Simulation summary

Ge2SSe3Sn2 (Pm), at 4 gigapascals
functional: rev-vdW-DF2
d_max from Se to its first coordination shell: 2.799 Å
relative volume change: -9.158 %

GeSb2SeTe3 (Imm2)
functional: DFT-r2SCAN
d_max from Se to its first coordination shell: 2.430 Å

Cu2In2SSe3 (C2), +4.5% (100) biaxial strain
functional: DFT (LDA)
d_max from Se to its first coordination shell: 2.621 Å
lattice strain Δd/d_0 of the (100) planes: -6.269 %

indium selenide In6Se7 (P2_1/m), -0.75% (100) biaxial strain
functional: DFT-PBEsol
d_max from Se to its first coordination shell: 3.085 Å
lattice strain Δd/d_0 of the (100) planes: 0.634 %

cadmium manganese selenide CdMnSe2 (Cm), -1.6% (010) biaxial strain
functional: DFT-PBEsol
d_max from Se to its first coordination shell: 2.623 Å
lattice strain Δd/d_0 of the (010) planes: 1.879 %

PtSSe (C2/m), -1.6% (001) biaxial strain
functional: PBE+D3(BJ)
d_max from Se to its first coordination shell: 2.517 Å
lattice strain Δd/d_0 of the (001) planes: 0.135 %

GeSc2SeTe3 (Imm2), +1.5% uniaxial strain along [001]
functional: DFT-PBEsol
d_max from Se to its first coordination shell: 2.859 Å
average transverse strain: -0.116 %

S4Se2Zr3 (P-1)
functional: r2SCAN+D3(BJ)
d_max from Se to its first coordination shell: 2.691 Å

CdZn3S3Se (Cm), -0.8% biaxial strain in the (001) plane
functional: DFT-PBE
d_max from Se to its first coordination shell: 2.510 Å
lattice strain Δd/d_0 of the (001) planes: 0.788 %

Ge2SSe (P21/m), +0.75% uniaxial strain along [010]
functional: rev-vdW-DF2
d_max from Se to its first coordination shell: 2.594 Å
average transverse strain: -0.339 %

sodium magnesium selenide Na2MgSe2 (Ibam)
functional: DFT-PBEsol
d_max from Se to its first coordination shell: 3.313 Å

tantalum tungsten selenide TaW3Se8 (Pmm2), +3% (010) biaxial strain
functional: PBE+D3(BJ)
d_max from Se to its first coordination shell: 2.601 Å
lattice strain Δd/d_0 of the (010) planes: -0.949 %